Computed values

Formula, Space group, Method, Remark, ΔEf [eV/atom]
Ca2AlBiO6, I4/m, RPA@r²SCAN, -, -2.49
C2H3AuClN, P21/m, r²SCAN+D3(BJ), -, -0.11
MoRh2Co, Cmcm, MACE-MPA-0 (machine-learned potential), -, -0.15
ordered Fe3Ga0.5In0.5, P4/mmm, WC, doubtful: it includes the strain energy of another functional's geometry, 0.05
Ga3NBi2, P4/mmm, DFT (r2SCAN), -, 0.62
C5N4, R3c, DFT (LDA), -, 0.73
ordered Ca0.8Sr0.2Te, R-3m, DFT (PBEsol), -, -1.67
CoReS4, Cmmm, DFT (PBEsol), -, -0.27